Calculated properties

Calculations on an ordered monolayer of the alcohol C10H5F17O (R-OH → RO* + ½ H2, R = 1H,1H,2H,2H-perfluorodecyl) on clean Au(111) (surface density 2.29 molecules per nm², 1 in each cell) with rev-vdW-DF2 (remark: this kind of calculation missed its lab check; without the herringbone reconstruction) yield a coating thickness t (highest atom of the surface before coating to highest atom of the monolayer, H ignored) of 10.1 angstrom.
With optB88-vdW on rev-vdW-DF2 geometries, we obtain for an ordered monolayer of the phosphonic acid C8H19O3P (R-PO(OH)2 → RPO3H* + ½ H2, R = octyl) on pristine (001) surface of β-Mo$_2$N (surface density 3.69 molecules per nm², 2 in each cell) (remark: not checked against measurements; r2SCAN+rVV10's magnetism here may be an artefact; the uncoated surface has a lower, rebuilt form; protons moved, so the layer isn't quite the equation's product) a ΔE$_{rxn}$ per molecule (vs uncoated surface + gas, negative if favourable) of -4.15 eV.
Calculations on the H–C complex (H$_\text{i}$–C$_\text{Ge}$) in Ge (approximately trigonal (C_3v) centre, charge q = 0, spin state S = 1/2, lattice constants from experiment) with r2SCAN on HSE06 geometries yield a net spin magnetization summed over all C sites of 0.07 electrons, a net spin magnetization summed over all Ge sites of 0.80 electrons and a net spin magnetization summed over all H sites of 0.13 electrons.
With HSE06 on r2SCAN geometries, we obtain for MgZnO2 (Pmc21) with Sn on 6.25% of the Mg sites (1.3×10²¹ cm⁻³) (ordered alloy, periodic array of neutral dopants, at the undoped r2SCAN lattice, no spin-orbit coupling) (remark: not checked against measurements; the conduction band edge is ill-defined) a dopant-induced shift of the lowest CBM sublevel of -2.057 eV, an unfolded spectral weight of the lowest component of the split conduction band minimum of 27 %, a shift of the second-lowest split CBM level upon doping of 0.518 eV and an unfolding weight of the second CBM sublevel in order of increasing energy of 70 %.
Calculations on the reaction Hf(NMe2)3* + F* + Ga(NMe2)3(g) → Hf(NMe2)4* + GaF(NMe2)2(g) at a top Hf atom (originally bonded to 6 F) on amorphous HfF$_4$ (a-HfF$_4$) (cell area 1.39 nm²) with r2SCAN+rVV10 (remark: not checked against measurements; a state may be metastable; one site of one small amorphous model) yield a reaction energy of ligand uptake of 1.47 eV.
With hybrid DFT (HSE06), we obtain for interstitial indium near the interface between amorphous Al$_2$O$_3$ and the underlying amorphous InGaZn$_4$O$_7$ (4.6 Å into the amorphous Al2O3 from interface 1, bonded to 5 O at charge +3, bonded to 1 Al + 3 O at charge +1) (remark: one site in one model; a metastable level; not converged with the cell's size; this method missed its lab check) an E$_t$ − E$_v$ (+2/+1), a-InGaZn$_4$O$_7$ of 2.14 eV, an E$_C$ − E$_t$ (+2/+1, a-InGaZn$_4$O$_7$) of 0.33 eV, an E$_t$ − E$_v$ (+2/+1), a-Al$_2$O$_3$ of 2.25 eV and an E$_C$ − E$_t$ (+2/+1, a-Al$_2$O$_3$) of 3.18 eV.
With DFT (r2SCAN), we obtain for a Ga atom (bonded to 4 O and 1 H; to 4 O without the defect; 2.03 Å from the defect) at interstitial H (charge -1; as H on metal; nearest metals Zn at 1.7 Å, Ga at 2.0 Å, Zn at 2.0 Å, Ga at 3.1 Å and Zn at 3.2 Å) in amorphous oxide with a metal composition of In:Ga:Zn = 2:1:2 (remark: such values missed their lab check; a learned potential made the glass; usually not the lowest form at this charge) a ⁷¹Ga quadrupole coupling C_Q (eQV_zz/h) of -23.7 MHz and an EFG asymmetry parameter η of 0.36.
With PBEsol on rescaled r2SCAN geometries, we obtain for N bound to the Si vacancy in TiSi$_2$ in No. 63 (energetically preferred Si site, 3 Si and 2 Ti in the coordination shell of N) (remark: not checked against measurements) a binding energy E$_b$ between the vacancy and the N interstitial (zero-point vibrations omitted, positive if binding is favourable) of 0.61 eV and a N–vacancy binding energy (relative to interstitial N, positive for attraction, with r2SCAN ZPE correction) of 0.62 eV.
With PBEsol ΔSCF on r2SCAN+rVV10 geometries, we obtain for a C atom (bonded to N and 3 C) of intact adsorbed Ta(NtBu)(NEt2)3 on bare Mo(110) (coverage 0.65 per nm²) (remark: its lab check passed, but had no case like this) an E$_B$(C 1s) (E$_F$ = 0, calibrated to one experimental line) of 286.30 eV.
With ωB97M-V//ωB97X-D3(BJ), we obtain for the gas-phase dissociative electron attachment e⁻ + SbH2(NHtBu) → SbH(NHtBu) + H⁻ (remark: not checked against measurements) a thermochemical threshold at 0 K of 1.88 eV.
With RPBE, we obtain for ruthenium on W sites in the tetragonal WSi$_2$(110) / N-terminated TiN(111) coincidence interface (1 solute per 0.71 nm², 4:9 surface unit cell match, twist angle 0.2°, TiN strain 1.2% and 0.4%) (remark: not checked against measurements; an idealized interface, with no sites tried inside the TiN) a segregation energy at the most stable site, relative to a substitutional site in bulk WSi$_2$ (negative = favorable segregation) of -1.33 eV.
Calculations on a substitutional In impurity at the Hf site (InHf) in o-HfO$_2$ in No. 29 (charge 0, spin 1/2, about C1 symmetry, nucleus: Hf with 7 O at 2.05 to 2.20 Å, 2.14 Å from the atom with the most spin) with r2SCAN on HSE06 geometries (remark: a lower, rearranged state exists; the electron may be partly the host's own; the isotropic part lacks core polarization) yield an A$_{iso}$(¹⁷⁷Hf) of -10.1 MHz and a dipolar ¹⁷⁷Hf hyperfine coupling constant T (A∥ = a$_{iso}$ + 2T) of -0.24 MHz.